First-principles data

| Formula | Space group | Method | Result |
|---|---|---|---|
| La3N6Re2 | I4/mmm | r2SCAN meta-GGA | density 9.33 g/cm³; cohesive energy 6.17 eV/atom; states at Fermi level 0.33 per eV per atom |
| trigonal Cs3Sb2Br9 | P-3m1 | DFT (PBE) | density 3.95 g/cm³; energy above competing phases -71 meV/atom; cohesive energy 2.64 eV/atom |